formula	method	remark	log10 of the thermal desorption rate constant k_des in s⁻¹ at 200 °C	log10 of the thermal desorption rate constant k_des in s⁻¹ at 300 °C	log10 of the thermal desorption rate constant k_des in s⁻¹ at 400 °C
cyclo[CH2CH2CH2CH2CHCH] adsorbed on Al/Ru-terminated RuAl(110)	detailed balance with unit sticking on rev-vdW-DF2	this method missed its lab check on binding energies	3.6	5.9	7.5
CH3C(CH2)NH2 on θ-CuAl2(101), Al/Cu termination	detailed balance with unit sticking on r2SCAN+rVV10//rev-vdW-DF2	the same calculation in rev-vdW-DF2 missed its lab check on binding energies	4.8	6.8	8.2
AlCl2F* on Al-terminated Ni2Al3(10-11)	detailed balance with unit sticking on rev-vdW-DF2	this method missed its lab check on binding energies	-9.7	-5.1	-1.9
SiCl3I adsorbed on tetragonal MoSi2(110) with mixed Mo/Si termination	detailed balance with unit sticking on r2SCAN+rVV10//rev-vdW-DF2	the same calculation in rev-vdW-DF2 missed its lab check on binding energies	-5.3	-1.6	1.1
ZrI3 adsorbate on D0₂₃-type ZrAl3(110), Al termination	detailed balance with unit sticking on optB88-vdW//rev-vdW-DF2	the same calculation in rev-vdW-DF2 missed its lab check on binding energies	-17.4	-11.3	-7.1
CH3N(CH3)CH2CHNCH3* on Al-terminated NiAl(100)	detailed balance with unit sticking on rev-vdW-DF2	this method missed its lab check on binding energies	-15.4	-9.2	-4.8
SiH2F2 bound to the Si-terminated (210) face of HfSi (unit cell with b < c < a)	detailed balance with unit sticking on RPBE//rev-vdW-DF2	the same calculation in rev-vdW-DF2 missed its lab check on binding energies; some starts fell apart, so it may be short-lived	10.2	11.3	12.1
F* on Ir(100)	detailed balance with unit sticking on r2SCAN+rVV10//rev-vdW-DF2	the same calculation in rev-vdW-DF2 missed its lab check on binding energies	-25.8	-18.8	-13.8